monoclinic thallium lanthanum niobium oxide (TlLa2NbO6) (C2/m); HSE; formation energy: -2.9 eV per atom
cubic lithium yttrium oxide (Li3YO3) (Pm-3m); HSE06 under pressure (with r²SCAN's cells and pressures); HSE06 volume deformation potential of the minimum direct band gap: 0.52 eV
rhombohedral magnesium nickel oxide (MgNiO3) (R-3); r²SCAN+U; net magnetization: 0.0 μB per atom
trigonal Li4BiS2Br3 (P3m1); r²SCAN+D4; formation energy: -1.4 eV per atom
monoclinic lithium iron chloride (LiFeCl4) (P21/c); r²SCAN+U+rVV10; maximum altermagnetic spin splitting: 0.20 eV; average altermagnetic spin splitting: 0.034 eV; energy of the lowest non-altermagnetic order relative to the lowest altermagnetic order: 0.0 meV per magnetic atom
TiBO3 (C2/c); GGA-PBE; computed band-gap energy: 0.2 eV
orthorhombic Ac2HfSeS4 (Pmc21); r²SCAN+rVV10; mean atomic volume: 25 Å³ per atom
MgZn3Te4 (Pmn21); r²SCAN+rVV10; mean atomic volume: 29 Å³ per atom
orthorhombic sodium lithium gold oxide (Na4LiAu3O4) (Fmm2); r²SCAN; electronic dielectric permittivity εel (r2SCAN meta-GGA): 3.99
rhombohedral K4SeS2 (R-3m); r²SCAN+rVV10 (remark: without LO-TO splitting); highest-frequency Γ mode without LO–TO splitting: 239 cm^-1
tetragonal titanium chromium cobalt silicide (TiCrCo2Si2) (I-42d); r²SCAN; mean atomic volume: 13 Å³ per atom
CsK2Lu3O6 (P63/mmc); HSE; net magnetization: 0.0 μB per atom